First-principles data

Formula & Symmetry & Case & Functional & Remark & Result \\
\hline
Nb5V2C3N4 & Imm2 & -2.4% (001) biaxial strain & PET-OMAD-S (machine-learned potential) & - & energy relative to the unstrained cell 19.78 meV/atom; mean in-plane stress, positive in tension -13.13 GPa \\
ScGaAl2N4 & Pm & -1.6% (001) biaxial strain & PET-MAD-S 1.6 (machine-learned potential) & - & energy relative to the unstrained cell 6.038 meV/atom; mean in-plane stress, positive in tension -5.252 GPa \\
Y2Sc5N7 & R-3m & -0.75% (0001) biaxial strain & DFT (r2SCAN) & - & energy relative to the unstrained cell 2.196 meV/atom; mean in-plane stress, positive in tension -3.507 GPa \\
Ag2Nb3S6Te & Amm2 & +3% equibiaxial strain in (001), other strain components zero & PET-OMAD-S (machine-learned potential) & - & energy relative to the unstrained cell 21.05 meV/atom; mean in-plane stress, positive in tension 5.392 GPa \\
In2GaAlO6 & P-6m2 & +3% (11-20) biaxial strain & SevenNet-l3i5+D3(BJ) (machine-learned potential) & - & energy relative to the unstrained cell 16.97 meV/atom; mean in-plane stress, positive in tension 7.948 GPa \\
LiNbO3 & C2/m & +1% (001) biaxial strain & MACE-MPA-0+D3(BJ) (machine-learned potential) & - & energy relative to the unstrained cell 1.755 meV/atom; mean in-plane stress, positive in tension 2.305 GPa \\
HfTeF2 & P4/mmm & +2% equibiaxial strain in (001), other strain components zero & PET-MAD-S 1.6 (machine-learned potential) & - & energy relative to the unstrained cell 13.03 meV/atom; mean in-plane stress, positive in tension 4.137 GPa \\
zinc-blende CdO & - & +0.75% (001) biaxial strain & PET-OMat-S (machine-learned potential) & - & energy relative to the unstrained cell 0.330 meV/atom; mean in-plane stress, positive in tension 0.401 GPa \\
Sr2HfTiO6 & I4/m & +1% (110) biaxial strain & PBEsol+U & - & energy relative to the unstrained cell 3.045 meV/atom; mean in-plane stress, positive in tension 3.769 GPa \\
In3GaAsSb3 & Pmm2 & +5.4% shear strain between [100] and [010] & PW91 & - & energy relative to the unstrained cell 4.567 meV/atom; shear stress 0.832 GPa \\
TiTaC2 & R-3m & +2% [0001] uniaxial strain & PET-OMat-S (machine-learned potential) & - & energy relative to the unstrained cell 4.951 meV/atom; uniaxial stress, positive in tension 7.575 GPa \\
In2GaAlSb4 & P-4m2 & uniaxial ε_[001] = +3%, ε⊥ = 0 & DFT (r2SCAN) & - & energy relative to the unstrained cell 6.486 meV/atom; uniaxial stress, positive in tension 2.158 GPa \\
InBNP & P3m1 & -0.8% biaxial strain in the (0001) plane & DFT (PBEsol) & - & energy relative to the unstrained cell 1.774 meV/atom; mean in-plane stress, positive in tension -2.542 GPa \\
SrMgSe2 & R-3m & +1.5% biaxial strain in the (0001) plane & DFT (PBE) & - & energy relative to the unstrained cell 3.279 meV/atom; mean in-plane stress, positive in tension 1.339 GPa \\
Nb6AsP5 & C2 & +3% uniaxial strain along [100] & CHGNet 0.3.0 (machine-learned potential) & - & energy relative to the unstrained cell 4.851 meV/atom; uniaxial stress, positive in tension 3.125 GPa \\
ordered MoTe1.5S0.5 & - & isolated sheet, isotropic in-plane strain of +2.4% & r2SCAN+SOC & - & energy relative to the unstrained cell 14.18 meV/atom; mean in-plane stress, positive in tension 2.622 N/m \\
NiCu2Al & P2/m & +1% equibiaxial strain in (001), other strain components zero & PET-OMat-S (machine-learned potential) & - & energy relative to the unstrained cell 2.620 meV/atom; mean in-plane stress, positive in tension 3.392 GPa \\
ordered Ga0.5Al0.5P & R3m & -3% (0001) biaxial strain & r2SCAN+D3(BJ) & - & energy relative to the unstrained cell 23.74 meV/atom; mean in-plane stress, positive in tension -6.508 GPa \\
ScZnAlO4 & R3m & -0.75% (0001) biaxial strain & PET-OMat-S (machine-learned potential) & - & energy relative to the unstrained cell 1.154 meV/atom; mean in-plane stress, positive in tension -2.236 GPa \\
P4S5 & P21/m & +0.75% [001] uniaxial strain & rev-vdW-DF2 & - & energy relative to the unstrained cell 0.057 meV/atom; uniaxial stress, positive in tension 0.145 GPa \\
ordered Ge2.5Si0.5N4 & I-4 & -4.5% equibiaxial strain in (100), other strain components zero & PET-OMAD-S+D3(BJ) (machine-learned potential) & - & energy relative to the unstrained cell 61.84 meV/atom; mean in-plane stress, positive in tension -21.14 GPa \\
beta-Sn & I41/amd & +3% biaxial strain in the (001) plane & TPSS & doubtful & energy relative to the unstrained cell 14.87 meV/atom \\
ordered GeS0.25Se0.75 & Pm & uniaxial ε_[001] = +1%, ε⊥ = 0 & rev-vdW-DF2 & - & energy relative to the unstrained cell 0.272 meV/atom; uniaxial stress, positive in tension 0.498 GPa \\
Ga2PAs & Cm & -1.5% uniaxial strain along [100] & GFN1-xTB (tight binding) & - & energy relative to the unstrained cell 1.493 meV/atom; uniaxial stress, positive in tension -1.384 GPa \\